Simulation summary

Gd replacing Ba (site 1 of 2) in BTO in C2221 (1 in 6) was studied in GGA-PBEsol, where its a equals 5.692 Å, its cell length b equals 9.799 Å, its lattice parameter c equals 13.84 Å and its relative change in volume per atom equals -1.201 %.
Within HSE06 hybrid DFT, Se replacing S (next to 2 Hf and 1 Zr) in a sheet of Hf3S8Zr (1 in 24) is found to have an a of 7.288 Å, a thickness t measured between outermost atomic centres of 3.073 Å, a ⟨d_NN⟩ (dopant site, 3-fold coordination) of 2.675 Å and a change in the in-plane area per atom of 0.260 %.
A 2D form of CuNb2Se6 was studied in r2SCAN meta-GGA, where its a equals 3.412 Å, its cell length b equals 18.73 Å and its thickness t measured between outermost atomic centres equals 3.858 Å.
Within r2SCAN meta-GGA, Hf replacing Sc (next to 5 Sb and 1 Te) in Sb3Sc4Te in Cmmm (1 in 16) is found to have an a of 8.308 Å, a cell length b of 11.76 Å, a lattice parameter c of 4.154 Å, a ⟨d_NN⟩ (dopant site, 6-fold coordination) of 2.923 Å and a relative change in volume per atom of -0.337 %.
Within r2SCAN meta-GGA, In replacing Al (next to 1 N) in AlGa2NP2 in P3m1 (25% In) is found to have an a of 3.666 Å, a lattice parameter c of 18.17 Å, an average distance from the dopant site to its nearest neighbor of 2.165 Å and a relative change in volume per atom of 2.482 %.
Within r2SCAN+D3(BJ), Mn substituting for Bi (site 2 of 3) in Bi2Te in P-3m1 (1 in 24) is found to have an a of 4.425 Å, a lattice parameter c of 18.27 Å, a ⟨d_NN⟩ (dopant site, 6-fold coordination) of 2.971 Å and a relative change in volume per atom of -1.740 %.
Within r2SCAN meta-GGA, Al replacing Ni (4-fold site) in Mo3Ni2O8 in P63mc (1 in 4) is found to have an a of 5.729 Å, a lattice parameter c of 9.778 Å, a ⟨d_NN⟩ (dopant site, 4-fold coordination) of 1.794 Å and a relative change in volume per atom of -1.246 %.
IrPd5 in P-6m2 was studied in r2SCAN meta-GGA, where its a equals 2.743 Å, its lattice parameter c equals 13.66 Å, its theoretical density equals 13.52 g/cm³, its mean nearest-neighbour distance equals 2.732 Å and its minimum atomic pair distance r_min equals 2.721 Å.